Computed values

fluorinated monoclinic HfO2(-111), with 18.3 F per nm², top Hf atom (originally bonded to 6 F; already out on the surface, 6.3 Å from its lattice site) carrying 3 tfac (the surface has 3 F fewer; tfac = trifluoroacetylacetonate), in a rebuilt form of the surface, 1.31 nm² cell
functional: r2SCAN+rVV10
remark: a state may be metastable; crowded by its periodic images; the surface has many rebuilt forms, and lower ones may exist; the surface is metastable, as it has a lower form
atoms-in-molecules (AIM) Bader charge of Hf: 2.83 e
total ligand charge by Bader partitioning: -1.93 e
Δz(Hf), outward positive: -0.06 Å
shortest bond length between the Hf atom and the surface: 2.13 Å
number of bonds still linking the Hf atom to the surface: 2

clean AlN(10-10) surface, ordered monolayer of the phosphonic acid C6H6F9O3P (R-PO(OH)2 → RPO3H* + H*, R = 1H,1H,2H,2H-perfluorohexyl, H* on a surface anion), 3.24 × 10¹⁴ molecules/cm², 1 per cell
functional: BEEF-vdW on rev-vdW-DF2 geometries
remark: not checked against measurements; protons moved, so the layer isn't quite the equation's product
ΔE_rxn per molecule (vs uncoated surface + gas, negative if favourable): -6.82 eV

a-InGaZnO4, Zn atom (neighbours O at 1.86, 1.94 and 2.02 Å; nearest metal Zn at 2.84 Å; 2.21 Å from the defect) at an O vacancy with one H 3.5 Å away (charge 0; as H on metal; the missing O was bonded to 1 In, 1 Ga and 2 Zn; the metals nearest to the vacant site are Zn at 1.6 Å, Ga at 2.1 Å, Zn at 2.2 Å, Zn at 2.2 Å and Zn at 3.6 Å)
functional: LAK on r2SCAN geometries
remark: not checked against measurements; a learned potential made the glass; the isotropic part lacks core polarization; this form is never the stable one in HSE06
isotropic ⁶⁷Zn hyperfine coupling constant: 51.8 MHz
principal ⁶⁷Zn HFCC (smallest in magnitude): 44.5 MHz
intermediate-magnitude principal value of the ⁶⁷Zn hyperfine tensor: 46.6 MHz
⁶⁷Zn hyperfine principal value (largest in magnitude): 64.1 MHz

RuCpEt(CO)2 adsorbed on bare θ-TaN(0001), ending in Ta, coverage 1.12 per nm², intact
functional: r2SCAN+rVV10
remark: partly dissociated, with a bond stretched by over 18%; the surface is metastable, as it has a lower form; at best metastable, as a reacted form is lower in r2SCAN+rVV10
adsorbate contribution to the deformation energy: 11.15 eV
ΔE_int of the deformed adsorbate and slab: -18.50 eV
ΔEc,nl on adsorption (nonlocal dispersion term): -1.34 eV

gaseous Cr(CO)5(PF3), name: pentacarbonyl(trifluorophosphine)chromium
functional: binary-encounter-Bethe (BEB) theory on Hartree-Fock orbitals with an ωB97M-V threshold
remark: not checked against measurements; its ionization threshold is unsure
total electron impact ionisation cross-section at 10 eV: 0.155 Å²
total electron impact ionisation cross-section at 12 eV: 0.606 Å²
total electron impact ionisation cross-section at 15 eV: 1.27 Å²
total electron impact ionisation cross-section at 20 eV: 3.25 Å²
total electron impact ionisation cross-section at 30 eV: 9.41 Å²
total electron impact ionisation cross-section at 50 eV: 16.2 Å²

diamond-structure Ge (Fd-3m) in which Zn replaces 0.781% of the atoms (N_Zn = 3.4×10²⁰ cm⁻³), periodically repeated neutral dopants, lattice constants fixed at the undoped r2SCAN values, no SOC, L-point conduction band edge
functional: DFT (r2SCAN)
remark: the same calculation in HSE06 missed its lab check
Burstein–Moss shift ΔEBM (undoped host, rigid bands, same hole concentration): 0.637 eV
optical effective mass m*_opt (undoped host, rigid bands, same hole concentration): 0.287 m_e
unscreened plasma energy of the undoped host in the rigid-band approximation at the same hole concentration: 1.81 eV

Ir(hfac)(CO)2* → Ir(CF3C(O)CC(CF3)O)(CO)2* + H* step on an iridium(211) surface precovered with 7.7 CO per nm², 1.82 nm² cell, hfac: hexafluoroacetylacetonate
functional: harmonic transition-state theory on rev-vdW-DF2
remark: this method missed its lab check on clean surfaces' barriers; may be too fast, as any rise to the separated fragments isn't counted
log10 of the probability of reaction per impinging gas molecule at 300 °C, provided the layer does not block it: -6.6

F at an interstitial site in amorphous In-Ga-Zn oxide (In:Ga:Zn = 2:3:1 at. ratio), Fermi energy at EC, chemical potential set by ½F2
functional: DD-PBE0
remark: a learned potential made the glass; not checked against measurements
SD of E_form over sites (charge state -1): 0.28 eV

baddeleyite (ZrO2), Zr-site Pt, charge +2, spin 1, about C1 symmetry, nucleus: Zr with 7 O at 2.06 to 2.26 Å, 4.33 Å from the atom with the most spin
functional: DD-PBE0 on HSE06 geometries
remark: a lower, rearranged state exists
N↑ − N↓ in the atom's Voronoi cell: 0.002 electrons

gaseous SiCl2(OMe2), name: dichloro(dimethyl ether)silicon
functional: binary-encounter-Bethe (BEB) theory on G0W0 levels//ωB97X-D3(BJ)
remark: not checked against measurements
total electron impact ionisation cross-section at 10 eV: 0.321 Å²
total electron impact ionisation cross-section at 12 eV: 1.06 Å²
total electron impact ionisation cross-section at 15 eV: 3.29 Å²
total electron impact ionisation cross-section at 20 eV: 7.40 Å²
total electron impact ionisation cross-section at 30 eV: 13.2 Å²
total electron impact ionisation cross-section at 50 eV: 17.7 Å²

NH2/NH-terminated amorphous Si3N4 (4.3 NH2/nm², 4.3 NH/nm²), band of the antisymmetric C-H stretch of CH3 bonded to N (the 2nd highest in wavenumber of 3 such; 4 modes per cell) at the reacting site after the step N-H* + Hf(NMe2)4 → N-Hf(NMe2)3* + HNMe2, A_cell = 1.2 nm²
functional: r2SCAN+rVV10
remark: not checked against measurements; one small patch, and a learned potential made the glass; the product may have lower forms
infrared intensity per cell for polarization perpendicular to the surface: 10 km/mol

bare Ge(100), with buckled dimers (p(2×2)), reaction SiH2Cl2 → SiH2Cl* + Cl* (dissociative adsorption), lateral cell area of 1.28 nm²
functional: r2SCAN+rVV10
ZPE(TS) − ZPE(adsorbed state): 0.00 eV
zero-point energy correction to the transition-state energy relative to the separated reactants: 0.01 eV
ZPE(adsorbed state before reaction) − ZPE(separated reactants): 0.01 eV
zero-point correction to ΔE_rxn, from the separated reactants to the product: 0.01 eV

Ni(tmeda)Cl2 adsorbed on Ni/Si-terminated NiSi(111) precovered with 5.2 Cl per nm², 1.54 nm² cell, tmeda: tetramethylethylenediamine
functional: rev-vdW-DF2
remark: the layer rearranges into a higher form than its reference, and a lower one may exist; the search may have missed a lower arrangement of the layer
nearest-neighbour Cl_ads–Si_surf distance: 2.21 Å
longest Ni–N bond in the adsorbed species: 2.05 Å
longest C–N bond in the adsorbed species: 1.49 Å
d(C–C) in the adsorbate: 1.51 Å
longest Ni–Cl bond in the adsorbed species: 2.26 Å

a-Al2O3/a-Si3N4 interface with a nearby nitrogen vacancy, distance to interface 2 = 4.1 Å, in a-Si3N4, Si coordination number 2
functional: hybrid DFT (HSE06)
remark: one site in one model; a metastable level; the glass itself may hold the carrier; its rebonding leaves an atom further out short of a bond; not converged with the cell's size; this method missed its lab check
trap energy ET − EV for the +3/+2 transition, with respect to the a-Si3N4 valence band: 0.59 eV
depth of the (+3/+2) defect level below the conduction band edge of amorphous Si3N4: 3.85 eV
trap energy ET − EV for the +3/+2 transition, with respect to the a-Al2O3 valence band: 2.71 eV
depth of the (+3/+2) defect level below the conduction band edge of amorphous Al2O3: 2.72 eV

a-InGaO (In:Ga = 1:5), O atom (bonded to 1 In and 2 Ga; 3.30 Å from the defect) at interstitial H (charge -1; as H on metal; nearest metals In at 1.7 Å, Ga at 2.3 Å, Ga at 2.7 Å, Ga at 2.9 Å and Ga at 3.0 Å)
functional: HSE06 on r2SCAN geometries
remark: such values missed their lab check; a learned potential made the glass; usually not the lowest form at this charge; includes a lasting rearrangement of the glass
¹⁷O QCC (C_Q): 5.93 MHz

bare Mo(110), C atom (bonded to N and 3 C) of intact adsorbed tBuNH2, coverage 0.89 per nm²
functional: RPBE ΔSCF on r2SCAN+rVV10 geometries
remark: its lab check passed, but had no case like this
binding energy of the C 1s photoemission line (zero at the Fermi level, calibrated using one measured line): 286.64 eV

a-GaZnO (Ga:Zn = 5:1), Zn atom (bonded to 5 O; 3.86 Å from the defect) at an O vacancy (charge +2; the missing O was bonded to 3 Ga; nearest metals Ga at 2.0 Å, Ga at 2.2 Å, Ga at 2.2 Å, Ga at 3.1 Å and Ga at 3.6 Å)
functional: DFT (r2SCAN)
remark: not checked against measurements; a learned potential made the glass; without the cell's charged background, about 0.2 eV higher per unit of positive charge; with the core hole its sign may differ
initial-state ΔBE(Zn 1s) vs. the Zn mean in the defect-free film: -0.14 eV
Zn 1s binding energy shift in the initial-state approximation, relative to the same atom without the defect: 0.12 eV

ceria (CeO2), Ce-site Sc, spin magnetic moments of 3 and 2 μB in charge states +2 and +1, respectively
functional: DFT (r2SCAN)
remark: the same atoms are lower as another defect
offset ΔQ of the potential energy curve minima for charge states +2 and +1: 2.78 amu^½ Å
ΔR_max between charge states +2 and +1: 0.34 Å

β-Ga2O3, Ga-site Fe complexed with O-site F, charge 0, spin 2, on the O site with 3 Ga at a mean 1.91 Å and the Ga site with 6 O at a mean 2.00 Å, about C1 symmetry, nucleus: O with 3 Ga at 1.86 to 2.01 Å and 1 Fe at 2.19 Å, 2.19 Å from the atom with the most spin, mean of 2 alike
functional: PBEsol on HSE06 geometries
isotropic ¹⁷O hyperfine constant A_iso: -9.55 MHz
uniaxial hyperfine constant b of the oxygen-17 nucleus (A∥ = a + 2b): -2.06 MHz
N↑ − N↓ in the atom's Voronoi cell: 0.059 electrons

GaAs, vacant Ga site complexed with As-site Te, charge q = 0, electron spin 1, symmetry ≈ C_3v
functional: DD-PBE0 on HSE06 geometries
remark: the ground state is unsure; probably depends on the cell's size
spin population summed over all As atoms: 1.69 electrons
spin population summed over all Ga atoms: 0.29 electrons
spin population summed over all Te atoms: 0.02 electrons

amorphous In-Ga-Zn oxide (In:Ga:Zn = 3:1:1), O atom (bonded to 3 In; 3.08 Å from the defect) at an O vacancy (charge 0; the missing O was bonded to 1 In and 2 Ga; nearest metals In at 1.4 Å, Ga at 1.8 Å, Ga at 2.3 Å, In at 3.5 Å and In at 3.5 Å)
functional: DFT (r2SCAN)
remark: such values missed their lab check; a learned potential made the glass; it may ionize in a larger cell
¹⁷O QCC (C_Q): 3.75 MHz
quadrupolar asymmetry: 0.22

Cu at an Al site of the [-111] Σ7 (321) symmetric tilt grain boundary in NiAl with the CsCl structure, one solute per 0.92 nm² of boundary area
functional: DFT (r2SCAN)
remark: not checked against measurements
lowest segregation energy, referenced to a substitutional site in bulk NiAl (negative values favour segregation): -0.37 eV

gas-phase protolysis Rh(EtCp)(chd) + HCl → Rh(chd)Cl + EtCpH, EtCpH: 1-ethylcyclopentadiene, chd: 1,3-cyclohexadiene
functional: ωB97M-V//ωB97X-D3(BJ)
remark: this method missed its lab check on activation energies; the saddle lies below the separated products
enthalpy of activation at 298 K (singlet pathway, from separated reactants): 85.6 kJ/mol

alpha-Al2O3, Cu interstitial complexed with Al-site Ca, charge +1, spin 1/2, about C1 symmetry, nucleus: O with 1 Cu at 1.91 Å and 4 Al at 1.91 to 2.10 Å, 1.91 Å from the atom with the most spin
functional: r2SCAN on HSE06 geometries
¹⁷O CQ: 2.53 MHz
N↑ − N↓ in the atom's Voronoi cell: 0.091 electrons

CH4 adsorbate on the Si termination of Mo3Si(110) with an existing CH3 adlayer (7.4 CH3 nm⁻²), lateral cell area: 1.35 nm²
functional: rev-vdW-DF2
remark: the layer has a lower arrangement that the search missed
r(C–H) within the adsorbate: 1.10 Å

amorphous oxide with a metal composition of In:Ga:Zn = 4:1:1, Zn atom (bonded to 5 O; 3.77 Å from the defect) at an O vacancy with one H 2.6 Å away (charge -1; as H on metal; the missing O was bonded to 3 In and 1 Zn; the metals nearest to the vacant site are Ga at 1.7 Å, In at 1.7 Å, In at 2.5 Å, In at 2.9 Å and Zn at 3.2 Å)
functional: DFT (r2SCAN)
remark: such values missed their lab check; a learned potential made the glass; metals trap two of the electrons, and in HSE06 such forms are almost never as stable as charge +1
C_Q (e²qQ/h) of ⁶⁷Zn: 14.2 MHz
quadrupolar asymmetry: 0.70

bixbyite In2O3, O-site N complexed with O-site N, charge +2, spin 1, about C2 symmetry, nucleus: In with 5 O at 2.11 to 2.20 Å and 1 N at 2.47 Å, 2.47 Å from the atom with the most spin, mean of 2 alike
functional: hybrid DFT (HSE06)
remark: the isotropic part lacks core polarization
indium-115 isotropic HFC constant: 62.6 MHz
axial component of the ¹¹⁵In hyperfine tensor, (A∥ − a_iso)/2: 9.31 MHz

polar Pca2₁ phase of ZrO2 with 6.25 cat.% Nd and compensating vacancies on 1.56% of O sites, film orientation (001), -2% biaxial strain, Zr30Nd2O63 simulation cell, one quasi-random structure
functional: DFT (LDA)
remark: not checked against measurements
lattice constant a: 5.129 Å
lattice parameter b: 4.938 Å
cell length c: 5.145 Å

a-Si:H with 10 at.% H (H12Si108 model), reaction Si-H + NH3 → Si-NH2 + H2 of one molecule with one Si-H bond, at one 1.5 Å bond picked as typical, with the attacked Si bonded to H at 1.50, Si at 2.30, Si at 2.32 and Si at 2.32 Å, and the leaving H to 1 Si, at the transition state
functional: r2SCAN+rVV10
remark: a learned potential made the glass; the highest of 2 saddles
net Bader charge of the silicon atom under attack: 0.50 e
leaving H Bader charge: -0.52 e
QTAIM charge of the molecule's N atom: -1.44 e
QTAIM charge of the transferred H atom: 0.47 e

polar Pca2₁ phase of HfO2 with 6.25 cat.% K and compensating vacancies on 4.69% of O sites, fully relaxed, single Hf30K2O61 SQS
functional: r2SCAN+rVV10
remark: the polar phase is strongly distorted
cell volume normalized per cation site: 33.44 Å3
mean polar displacement of the anions from their fluorite sites: 0.167 Å

I transfer from adsorbed SiClI3 to the Mo/Si-terminated tetragonal MoSi2(110) surface to give SiClI2* and I*
functional: rev-vdW-DF2
remark: this method missed its lab check; the barrier may be too low, as DFT didn't follow the whole path
Ea from the adsorbed reactant: 0.31 eV
transition-state level on the energy profile, with the gas-phase reactant as zero: -2.84 eV

bare InP(110), F atom (bonded to In of the surface) of the adsorbed product of the step WF6 → WF5* + F*, coverage 0.68 per nm²
functional: PBEsol ΔSCF on r2SCAN+rVV10 geometries
remark: not checked against measurements; the product may have lower forms
EB(F 1s) − EB(F 1s, F bonded to W in WF6 gas): -5.87 eV